Simulation summary

We ran HSE06 on MoSi$_2$ [Pnma, no. 62] and found that its computed band-gap energy is 0.0 eV. We ran GW (G0W0 from r2SCAN) on Ag2AuI3Br2 [P-1] (on the lattice of K2AuI3Br2) and found that its computed band-gap energy is 0.8 eV. When TiSHI [R3m, no. 160] is calculated with DSH, the computed band-gap energy is 1.7 eV. We ran LAK on TiNiSi-type CoMnSi (+2% uniaxial strain along [010]) and found that its computed band-gap energy is 0.0 eV. When TaHf2S4Se2 [P3m1] is calculated with LDA, the computed band-gap energy is 0.0 eV. When Al$_2$SeSCl$_2$ [Pm, no. 6] (+2.4% uniaxial strain along [010], other dimensions held) is calculated with GW (G0W0 from HSE06), the computed band-gap energy is 5.9 eV. When stannite-type CdCu$_2$SiTe$_4$ (-3% biaxial strain in the (100) plane) is calculated with optB88-vdW, the computed band-gap energy is 0.3 eV. When Sn$_3$Au$_3$AgIn$_2$ [P3m1, no. 156] (on the lattice of In2CuAu3Sn3) is calculated with LDA, the computed band-gap energy is 0.0 eV. We ran HSE06+D3 on BiSbTe$_3$ [C2/m, no. 12] and found that its computed band-gap energy is 0.6 eV. We ran PBEsol on Zr4CoSi4 [C2/m] and found that its computed band-gap energy is 0.0 eV. We ran PBEsol+DMFT on Zn3NbAu4 [P4/mmm] and found that its computed band-gap energy is 0.0 eV. When NiFe$_2$Si [P4/mmm, no. 123] is calculated with WC, the computed band-gap energy is 0.0 eV. When ZnCuAgSiTe$_4$ [I$\bar{4}$, no. 82] is calculated with CAM-B3LYP, the computed band-gap energy is 3.4 eV. We ran PBEsol+DMFT on W$_2$NbS$_2$Se$_4$ [P3m1, no. 156] and found that its computed band-gap energy is 0.0 eV. When TaMoTiSe$_6$ [P3m1, no. 156] is calculated with HISS, the computed band-gap energy is 0.0 eV. When AgBC$_4$N$_4$ [P$\bar{4}$3m, no. 215] (-1.6% biaxial strain in the (001) plane) is calculated with LDA, the computed band-gap energy is 4.3 eV.